Simulation summary

crystal  symmetry  case  theory  remark  result
4H-SiC  P6_3mc, hexagonal  vanadium at the silicon position paired with phosphorus at the carbon position, 4H polytype, +2 charge state, at the C site with 4 Si neighbors at 1.89 Å and the Si site with 4 C neighbors at 1.88–1.89 Å  r²SCAN  -  Bader atomic charge at a single Si site (distance to defect centre: 5.5 Å) 2.71 e
amorphous Si2N2O with 1.7 NH2, 3.4 OH and 3.4 NH per nm²  -  surface Si atom (bonded to 2 O and N, and to O of the adsorbate; 1.8 Å below the adsorbate-free surface's top heavy atom) beside the adsorbed product of the step NH2* + H2O2 → OOH* + NH3, coverage 0.85 per nm²  r2SCAN on r2SCAN+rVV10 geometries  one small patch, and a learned potential made the glass; the surface is metastable, as it has a lower form; the product may have lower forms  Si Bader charge (ground state) 3.18 e; final-state partial charge on Si from Bader analysis, including the charge of the core hole 3.35 e